Computed values

According to PBE+D3(BJ), Al4Sb3P (space group P-43m) has a ΔH_mix relative to AlP (F-43m) and AlSb (F-43m) of 50.26 meV atom⁻¹.